Simulation summary

MoPt2-type VNi2 by HISS → N(E) within ~0.2 eV of EF 0.538 states/eV per atom, mean carrier speed at the Fermi energy 5.525 10⁵ m/s
Ru3Ir2Ag (P3m1) by MGGAC → N(E) within ~0.2 eV of EF 0.951 states/eV per atom
MoVS4 (P2/m) by BEEF-vdW (remark: doubtful: it relaxed to a cell whose proportions differ from the given one's by over 8%) → N(E) within ~0.2 eV of EF 0.544 states/eV per atom
cubic PtNi3Al4 (Im-3m) by rMS-RPBEl → N(E) within ~0.2 eV of EF 0.397 states/eV per atom
rhombohedral GeSb2Se2Te2 (R-3m), +2% biaxial strain in the (10-10) plane, other dimensions held by r2SCAN → N(E) within ~0.2 eV of EF 0.092 states/eV per atom, strain-induced change in total energy 7.580 meV per atom, mean biaxial stress (tension positive) 2.064 GPa
orthorhombic GaAlIn2NAs3 (Pmm2) by HSE06 → N(E) within ~0.2 eV of EF 0.016 states/eV per atom
Y2InSn (Amm2) by HSE06 → N(E) within ~0.2 eV of EF 0.571 states/eV per atom, mean carrier speed at the Fermi energy 4.396 10⁵ m/s
orthorhombic La3P2S (Immm) by AM05 → N(E) within ~0.2 eV of EF 0.290 states/eV per atom
orthorhombic Sc2HfN (Immm) by PBEsol → N(E) within ~0.2 eV of EF 0.819 states/eV per atom, mean carrier speed at the Fermi energy 2.808 10⁵ m/s, modulus of rigidity (Hill average) 39.21 GPa, Young's modulus E in the Hill approximation 104.8 GPa, polarization-averaged intraband plasma energy 3.526 eV, direction-averaged ρλ 13.47 10⁻¹⁶ Ω m²
orthorhombic TiTaAl2 (Cmmm) by SCAN → N(E) within ~0.2 eV of EF 0.552 states/eV per atom, mean carrier speed at the Fermi energy 4.743 10⁵ m/s
Lu2SbTe (P4/mmm) by PBEsol → N(E) within ~0.2 eV of EF 0.354 states/eV per atom, mean carrier speed at the Fermi energy 7.534 10⁵ m/s, modulus of rigidity (Hill average) 39.45 GPa, Young's modulus E in the Hill approximation 99.98 GPa, stiffness matrix element C11 120.9 GPa, stiffness matrix element C12 77.32 GPa
Hf4CO3 (Pm-3m) by MS0 → N(E) within ~0.2 eV of EF 0.418 states/eV per atom
hexagonal BaZnGe (P63/mmc), +2.4% biaxial strain in the (0001) plane by LDA → N(E) within ~0.2 eV of EF 0.213 states/eV per atom, strain-induced change in total energy 8.212 meV per atom, mean biaxial stress (tension positive) 2.186 GPa
tetragonal WGe (P4/nmm) by PBEsol → N(E) within ~0.2 eV of EF 0.196 states/eV per atom, mean carrier speed at the Fermi energy 4.543 10⁵ m/s
A15 Nb3Si by r2SCAN+rVV10 → N(E) within ~0.2 eV of EF 1.240 states/eV per atom
cubic NbAgNi4 (F-43m) by optPBE-vdW → N(E) within ~0.2 eV of EF 0.716 states/eV per atom, modulus of rigidity (Hill average) 84.91 GPa, Young's modulus E in the Hill approximation 221.1 GPa, stiffness matrix element C11 279.3 GPa, stiffness matrix element C12 139.9 GPa, stiffness matrix element C44 96.90 GPa